First-principles data

Q: What does DFT-LDA give for FeCoPCl (Pmm2) (remark: doubtful: it includes the strain energy of another functional's geometry)?
A: The formation energy is -0.28 eV/atom.